First-principles data

compound  symmetry  functional  remark  result
MgNi4O8  R-3m  r²SCAN+U+rVV10  -  electrons' least distance to the next band, among the states near their edge 0.00 eV; electron mass in the lightest direction 1.29 mₑ; electron mass in the heaviest direction 1.60 mₑ; distance from the electrons' edge to the other spin's 0.00 eV; electrons' distance to the next band at their edge 0.01 eV; holes' least distance to the next band, among the states near their edge 0.27 eV
RbGaSe2  C2/c  r²SCAN+rVV10  -  electrons' least distance to the next band, among the states near their edge 0.48 eV; electron mass in the lightest direction 0.47 mₑ; electron mass in the heaviest direction 4.70 mₑ; distance from the electrons' edge to the other spin's 0.00 eV; electrons' distance to the next band at their edge 0.93 eV; holes' least distance to the next band, among the states near their edge 0.07 eV
KYS2  No. 166  r²SCAN+rVV10  -  electrons' least distance to the next band, among the states near their edge 2.46 eV; electron mass in the lightest direction 0.52 mₑ; electron mass in the heaviest direction 0.73 mₑ; distance from the electrons' edge to the other spin's 0.00 eV; electrons' distance to the next band at their edge 2.90 eV; holes' least distance to the next band, among the states near their edge 0.00 eV
RbAcS2  No. 166  r²SCAN+rVV10  -  electrons' least distance to the next band, among the states near their edge 2.10 eV; electron mass in the lightest direction 0.58 mₑ; electron mass in the heaviest direction 0.63 mₑ; distance from the electrons' edge to the other spin's 0.00 eV; electrons' distance to the next band at their edge 2.61 eV; holes' least distance to the next band, among the states near their edge 0.00 eV
TlSmS2  No. 166  r²SCAN+rVV10  -  electrons' least distance to the next band, among the states near their edge 0.16 eV; electron mass in the lightest direction 0.59 mₑ; electron mass in the heaviest direction 8.99 mₑ; distance from the electrons' edge to the other spin's 0.00 eV; electrons' distance to the next band at their edge 0.25 eV; holes' least distance to the next band, among the states near their edge 1.07 eV
Cs2Ge2Se5  No. 215  r²SCAN+rVV10  -  electrons' least distance to the next band, among the states near their edge 0.27 eV; electron mass in the lightest direction 0.68 mₑ; electron mass in the heaviest direction 0.68 mₑ; distance from the electrons' edge to the other spin's 0.00 eV; electrons' distance to the next band at their edge 0.85 eV; holes' least distance to the next band, among the states near their edge 0.00 eV
TlAl3(BO3)4  No. 155  r²SCAN+rVV10  or more  electrons' least distance to the next band, among the states near their edge 5.00 eV; electrons' distance to the next band at their edge 5.00 eV; hole mass in the heaviest direction 50 mₑ
Y3AgSiSe7  No. 146  r²SCAN+rVV10  -  electrons' least distance to the next band, among the states near their edge 0.71 eV; electron mass in the lightest direction 0.76 mₑ; electron mass in the heaviest direction 0.77 mₑ; distance from the electrons' edge to the other spin's 0.00 eV; electrons' distance to the next band at their edge 1.19 eV; holes' least distance to the next band, among the states near their edge 0.18 eV
CaMg5Ni2O8  No. 139  r²SCAN+U+rVV10  -  electrons' least distance to the next band, among the states near their edge 0.60 eV; electron mass in the lightest direction 1.57 mₑ; electron mass in the heaviest direction 1.61 mₑ; distance from the electrons' edge to the other spin's 0.00 eV; electrons' distance to the next band at their edge 0.81 eV; holes' least distance to the next band, among the states near their edge 0.14 eV
BaGa4Se7  Pc  r²SCAN+rVV10  -  electrons' least distance to the next band, among the states near their edge 0.24 eV; electron mass in the lightest direction 0.15 mₑ; electron mass in the heaviest direction 0.37 mₑ; distance from the electrons' edge to the other spin's 0.00 eV; electrons' distance to the next band at their edge 0.30 eV; holes' least distance to the next band, among the states near their edge 0.00 eV
w-boron nitride  -  r²SCAN+rVV10  or more  electrons' least distance to the next band, among the states near their edge 5.00 eV; electrons' distance to the next band at their edge 5.00 eV
AsS3  I213  r²SCAN+rVV10  -  electrons' least distance to the next band, among the states near their edge 0.30 eV; electron mass in the lightest direction 2.06 mₑ; electron mass in the heaviest direction 2.06 mₑ; distance from the electrons' edge to the other spin's 0.00 eV; electrons' distance to the next band at their edge 0.44 eV; holes' least distance to the next band, among the states near their edge 0.00 eV